Computed values

Crystal  Space group  Case  Theory  Remark  Result
ordered Cd0.5Zn0.5O  R3m, rhombohedral  under 8 GPa pressure  PBEsol  -  ΔV/V0 -5.901 %
NbBiI  P3m1, trigonal  -  LDA  -  formation energy per atom -0.20 eV atom⁻¹
CoNiTe2  P-3m1  -  SevenNet-l3i5 (machine-learned potential)  without LO-TO splitting  highest phonon wavenumber at q = 0 (without LO–TO splitting) 202 cm-1
MgGe2HfO5  P3m1, trigonal  under 0.5 GPa pressure  rVV10  -  atomic volume 15.1 Å³/atom
Ag5CuSn2  Pmm2  -1.5% uniaxial strain along [100]  PBEsol  -  electronic density of states near the Fermi level (within about 0.2 eV) 0.281 states/eV per atom; uniaxial tensile stress (negative in compression) -1.513 GPa
ordered Mg0.5Cd0.5S0.5Te0.5  P3m1, trigonal  ε_biax = +3% in the (0001) plane  PBE  -  a 4.515 Å; lattice constant c 6.954 Å; density ρ 4.010 g cm⁻³; average nearest-neighbour interatomic distance 2.596 Å; distance from sulfur to the closest atom in its first coordination shell 2.452 Å; first-shell S bond distance (max.) 2.689 Å
Ga2CO  P3m1, trigonal  under 5 GPa pressure  PBE  -  a 3.304 Å; lattice constant c 5.232 Å; density ρ 5.621 g cm⁻³; average nearest-neighbour interatomic distance 1.970 Å; distance from gallium to the closest atom in its first coordination shell 1.938 Å; first-shell Ga bond distance (max.) 2.114 Å
GeBiSbTe4  -  sheet  rev-vdW-DF2  doubtful  CBM depth below vacuum 4.42 eV
wurtzite indium antimonide  -  -  LDA  -  lowest q = 0 optical phonon frequency ν_opt (minus sign if imaginary) 29.65 cm-1
CuInP2Se6  P-31c  -  r2SCAN0  -  calculated energy gap 2.13 eV
BaPbSn2O6  Amm2, orthorhombic  ε_biax = +2% in the (001) plane  HSE06@PBE  -  calculated Eg (direct) 2.433 eV
HfZr2CN2  P3m1, trigonal  -  PBEsol  -  a 3.236 Å; lattice constant c 7.918 Å; density ρ 9.271 g cm⁻³; average nearest-neighbour interatomic distance 2.275 Å